Computed values

optB88-vdW//rev-vdW-DF2 run on *CH₃CH(CH₃)OH → *CH₃CH(CH₂)OH + *H on PF₃*-precovered Mo(110), 3.6 PF₃* nm⁻², in-plane cell area 1.12 nm² (remark: the same calculation in rev-vdW-DF2 missed its lab check on clean surfaces' barriers) finished: activation barrier from the adsorbed reactant = 0.71 eV, energy of the transition state less that on the clean surface, both relative to the gas = -0.52 eV
PBEsol on HSE06 geometries run on GaAs (gallium(III) arsenide), Ga vacancy defect adjacent to As on the Ga site, charge -2, spin 1/2, about Cs symmetry, nucleus: As with 3 Ga at 2.46 Å and 1 As at 2.58 Å, with the most spin (remark: the isotropic part lacks core polarization; in a test radical the isotropic part was over 25% off the all-electron value) finished: isotropic ⁷⁵As hyperfine coupling a = 208 MHz, axial ⁷⁵As hyperfine coupling b (A∥ = a + 2b) = 44.8 MHz